Calculated properties

Calculations on NbNi4Ga (C2/m) with r2SCAN yield a partial DOS of Nb 4d states at E_F per eV and Nb atom of 0.76, a partial DOS of Ni 3d states at E_F per eV and Ni atom of 0.59, a partial DOS of Ga 4s states at E_F per eV and Ga atom of 0.096 and a partial DOS of Ga 4p states at E_F per eV and Ga atom of 0.22. Calculations on RhPtB (Fdd2) with r2SCAN yield a partial DOS of Rh 4d states at E_F per eV and Rh atom of 0.67, a partial DOS of Pt 5d states at E_F per eV and Pt atom of 0.47 and a partial DOS of B 2p states at E_F per eV and B atom of 0.091. Calculations on orthorhombic Pt3Ge (Cmcm) with r2SCAN yield a partial DOS of Pt 5d states at E_F per eV and Pt atom of 0.39, a partial DOS of Ge 4s states at E_F per eV and Ge atom of 0.11 and a partial DOS of Ge 4p states at E_F per eV and Ge atom of 0.18. With r2SCAN, we obtain for monoclinic W2V4C3As3 (C2/c) a partial DOS of V 3d states at E_F per eV and V atom of 1.12, a partial DOS of W 5d states at E_F per eV and W atom of 0.55, a partial DOS of C 2p states at E_F per eV and C atom of 0.067, a partial DOS of As 4s states at E_F per eV and As atom of 0.014 and a partial DOS of As 4p states at E_F per eV and As atom of 0.16. With r2SCAN, we obtain for orthorhombic SnGa2InBa (Imm2) a partial DOS of Sn 5p states at E_F per eV and Sn atom of 0.13. With r2SCAN, we obtain for Ba2Pt3Ga5 (Ibam) a partial DOS of Ba 5d states at E_F per eV and Ba atom of 0.42, a partial DOS of Pt 5d states at E_F per eV and Pt atom of 0.23, a partial DOS of Ga 4s states at E_F per eV and Ga atom of 0.049 and a partial DOS of Ga 4p states at E_F per eV and Ga atom of 0.38. Calculations on tetragonal Al17Pd8Si4 (I4_1/a) with r2SCAN yield a partial DOS of Pd 4d states at E_F per eV and Pd atom of 0.15, a partial DOS of Al 3p states at E_F per eV and Al atom of 0.19 and a partial DOS of Si 3p states at E_F per eV and Si atom of 0.22. Calculations on orthorhombic InPd6Ca5 (Immm) with r2SCAN yield a partial DOS of Ca 3d states at E_F per eV and Ca atom of 0.27, a partial DOS of Pd 4d states at E_F per eV and Pd atom of 0.15, a partial DOS of In 5s states at E_F per eV and In atom of 0.12 and a partial DOS of In 5p states at E_F per eV and In atom of 0.44. With r2SCAN, we obtain for tetragonal ZnAu3Sr (I4mm) a partial DOS of Sr 4d states at E_F per eV and Sr atom of 0.49, a partial DOS of Au 5d states at E_F per eV and Au atom of 0.063 and a partial DOS of Zn 3d states at E_F per eV and Zn atom of 0.007. Calculations on tetragonal Al2Ni3Nb (P4/mmm) with r2SCAN yield a partial DOS of Nb 4d states at E_F per eV and Nb atom of 1.08, a partial DOS of Ni 3d states at E_F per eV and Ni atom of 0.60 and a partial DOS of Al 3p states at E_F per eV and Al atom of 0.24. With r2SCAN, we obtain for orthorhombic LaBaSi2 (Cmcm) a partial DOS of Ba 5d states at E_F per eV and Ba atom of 0.26, a partial DOS of La 5d states at E_F per eV and La atom of 0.30, a partial DOS of La 4f states at E_F per eV and La atom of 0.038 and a partial DOS of Si 3p states at E_F per eV and Si atom of 0.082. With r2SCAN, we obtain for monoclinic Ir2Co3Fe2 (C2/m) a partial DOS of Fe 3d states at E_F per eV and Fe atom of 0.51, a partial DOS of Co 3d states at E_F per eV and Co atom of 0.79 and a partial DOS of Ir 5d states at E_F per eV and Ir atom of 0.83. With r2SCAN, we obtain for tetragonal CuNiCaAs2 (I-4m2) a partial DOS of Ca 3d states at E_F per eV and Ca atom of 0.15, a partial DOS of Ni 3d states at E_F per eV and Ni atom of 0.52, a partial DOS of Cu 3d states at E_F per eV and Cu atom of 0.099, a partial DOS of As 4s states at E_F per eV and As atom of 0.026 and a partial DOS of As 4p states at E_F per eV and As atom of 0.27. With r2SCAN, we obtain for Ca2Cu2Ge (C2/c) a partial DOS of Ca 3d states at E_F per eV and Ca atom of 0.27, a partial DOS of Cu 3d states at E_F per eV and Cu atom of 0.041, a partial DOS of Ge 4s states at E_F per eV and Ge atom of 0.018 and a partial DOS of Ge 4p states at E_F per eV and Ge atom of 0.16. With r2SCAN, we obtain for Ge2SbO6 (C2/c) a partial DOS of Ge 4s states at E_F per eV and Ge atom of 0.010, a partial DOS of Ge 4p states at E_F per eV and Ge atom of 0.017, a partial DOS of Sb 5s states at E_F per eV and Sb atom of 0.29, a partial DOS of Sb 5p states at E_F per eV and Sb atom of 0.012 and a partial DOS of O 2p states at E_F per eV and O atom of 0.060. With r²SCAN+rVV10, we obtain for monoclinic BiLa5S4 (C2/m) a partial DOS of La 5d states at E_F per eV and La atom of 0.75, a partial DOS of La 4f states at E_F per eV and La atom of 0.17, a partial DOS of Bi 6s states at E_F per eV and Bi atom of 0.002, a partial DOS of Bi 6p states at E_F per eV and Bi atom of 0.14 and a partial DOS of S 3p states at E_F per eV and S atom of 0.058.